DFT results

Task: estimate the r2SCAN result for the (0001) surface of Pd3Ni (P63/mmc) (8.8 Å film).
Answer: ⟨dNN⟩ 2.603 angstrom, slab thickness d between the centres of the outermost atoms 6.649 angstrom and minimum distance between any two atoms 2.588 angstrom

Task: estimate the r2SCAN result for AuAgIn (I4mm, no. 107).
Answer: density of states within about 0.2 eV of the Fermi energy 0.244 states/eV per atom

Q: What does HSE06 give for Co₃Pt₃Ni₂ (010) (Immm, no. 71) (9.3 Å film)?
A: The work function is 4.68 eV.

Task: estimate the PET-MAD-S 1.6 (machine-learned potential) result for Sc₄Au₃In (11-20) (R-3m, no. 166) (7.2 Å film).
Answer: surface energy σ 1.20 J/m^2

Q: What does AM05 give for Y₂Pt₂Bi (100) (P4/mbm, no. 127) (11.8 Å film) (remark: doubtful: it includes the strain energy of another functional's geometry)?
A: The surface energy σ is 1.38 J/m^2.

Task: estimate the DD-r2SCANH result for Cs substituting for K in KCa2O6I (R3) (1 in 4).
Answer: calculated largest energy gap near the Fermi level 6.169 eV and calculated energy separation between the highest filled and lowest empty states 6.169 eV

Task: estimate the PBEsol result for a neutral Si vacancy in Mg2TiSiN4 (Pmn21) (32-atom cell, from the pure elements).
Answer: defect formation energy 11.97 eV

Task: estimate the r2SCAN result for a neutral Zr-on-Ge antisite (next to 6 Hf) in HfZrCGe (P-6m2, no. 187) (32-atom cell, from the pure elements).
Answer: defect formation energy 2.44 eV

Q: What does r2SCAN give for an Au substitutional on Pd in PtPd₂In (P4/mmm, no. 123) (25% Au)?
A: The lattice constant c is 4.077 angstrom, the mean distance between the dopant and its 12 nearest neighbours is 2.855 angstrom and the lattice volume change on a per-atom basis is 2.027 %.

Task: estimate the PBEsol result for ordered Zn₀.₆₂₅Cd₀.₃₇₅S₀.₂₅Se₀.₅Te₀.₂₅ (Cm, no. 8).
Answer: direction-averaged hole mass mh (harmonic mean) 0.170 mₑ and ΔE_mix vs. Amm2 Cd₄SSe₂Te and Amm2 Zn₄SSe₂Te 17.05 meV atom⁻¹

Q: What does r2SCAN+SOC give for a Sn substitutional on Pd in Pd₂In₃ (P-3m1, no. 164) (16.7% Sn)?
A: The density of states within about 0.4 eV of the Fermi energy is 0.345 states/eV per atom.

Task: estimate the HSE06 result for Mg₄IrRh₃ (10-10) (R-3m, no. 166) (3.8 Å film).
Answer: work function 3.15 eV

Q: What does vdW-DF2 give for the (11-20) surface of SrAl2H2 (P-3m1) (9.0 Å film) (remark: doubtful: it includes the strain energy of another functional's geometry)?
A: The surface energy σ is 0.98 J/m^2.

Task: estimate the SevenNet-0 (machine-learned potential) result for a Hf substitutional on Nb in Nb₂CrFe₃ (P6₃/mmc, no. 194) (1 in 12).
Answer: substitution energy E_sub -0.55 eV

Task: estimate the PBEsol result for Zn₂AlNO₂ (100) (Cmc2₁, no. 36) (4.7 Å film).
Answer: electron affinity 3.43 eV

Q: What does vdW-DF2 give for a neutral F monovacancy (site 1 of 3) in a sheet of Ge₂SnF₈ (33-atom cell)?
A: The cell spin magnetic moment is 1 Bohr magnetons and the maximum spin magnetic moment on a single atom is 0.392 Bohr magnetons.

Task: estimate the BEEF-vdW result for LaCoC (P42/mmc).
Answer: density of states within about 0.4 eV of the Fermi energy 0.722 states/eV per atom

Task: estimate the PBEsol result for Nb8BC3 (C2/m).
Answer: V/N 13.9 Å3/atom

Q: What does PBEsol give for a neutral Ga-on-Te antisite (next to 1 Ga and 5 In) in ordered In₀.₆₂₅Ga₀.₃₇₅Te (I4/mmm, no. 139) (32-atom cell)?
A: The density of states within about 0.4 eV of the Fermi energy is 0.384 states/eV per atom.

Q: What does LDA give for a neutral S vacancy (site 1 of 3) in Zn2STe (Cm) (36-atom cell, from the pure elements) (remark: doubtful: it includes the strain energy of another functional's geometry)?
A: The defect formation energy is 4.20 eV.

Q: What does AM05 give for Ge₃C₅ (Cm, no. 8) (remark: doubtful)?
A: The electron band mass is 0.44 mₑ.

Task: estimate the HSE06 result for Au₃In₃S₃Te₂Se (Cm, no. 8) (remark: doubtful: this method may have relaxed the cell to another structure than the given one).
Answer: V/N 29.8 Å3/atom

Q: What does rev-vdW-DF2 give for a Pb substitutional on Ga in CoGaSn (F-43m, no. 216) (1 in 8)?
A: The density of states within about 0.4 eV of the Fermi energy is 0.740 states/eV per atom.

Q: What does r2SCAN give for Fe₇Ni₂ (P-3m1, no. 164)?
A: The net spin moment is 2.37 μB per atom.

Q: What does r2SCAN give for Y₃MnAl₃Ge₂ (P-62m, no. 189) (remark: not the ground state)?
A: The net spin moment is 0.27 μB per atom.

Task: estimate the PBEsol+SOC result for Co₂Se₃ (R-3c, no. 167).
Answer: density of states within about 0.4 eV of the Fermi energy 0.562 states/eV per atom

Task: estimate the HSE06 result for TaPt₄ (001) (I4/m, no. 87) (11.7 Å film).
Answer: density of states within about 0.2 eV of the Fermi energy 0.499 states/eV per atom

Task: estimate the HSE06 result for ordered Mg₀.₇₅Zn₀.₂₅HfN₂ (C2, no. 5).
Answer: median photon energy of the optical transitions 7.814 eV and ΔE_mix vs. I-42d ZnHfN₂ and I-42d MgHfN₂ -0.022 meV atom⁻¹

Task: estimate the r2SCAN result for an As substitutional on Ge in GaGe₂Bi (I-42d, no. 122) (1 in 16).
Answer: density of states within about 0.4 eV of the Fermi energy 0.177 states/eV per atom

Q: What does HSE06 give for a Ti substitutional on Sc in cryolite-type Na₃ScF₆ (1 in 4)?
A: The calculated largest energy gap near the Fermi level is 5.115 eV, the calculated energy separation between the highest filled and lowest empty states is 3.418 eV, the cell spin magnetic moment is 1 Bohr magnetons and the maximum spin magnetic moment on a single atom is 0.781 Bohr magnetons.

Q: What does r2SCAN give for ZrTiV2N4 (R-3m)?
A: The unit-cell parameter a is 3.018 angstrom and the lattice constant c is 58.84 angstrom.

Q: What does PBEsol+DMFT give for LaYCo₂ (010) (Amm2, no. 38) (8.0 Å film)?
A: The calculated band gap is 0.00 eV.